Simulation summary

compound  space group  functional  result
Y<sub>8</sub>CuTe<sub>4</sub>Se<sub>3</sub>  #166  r2SCAN+rVV10  mean Bader charge (Y) 1.66 e; mean Bader charge (Cu) -2.44 e; mean Bader charge (Te) -1.47 e; mean Bader charge (Se) -1.66 e
Y<sub>6</sub>CoIn<sub>2</sub>  #44  r²SCAN  magnetic moment 0.22 μB per atom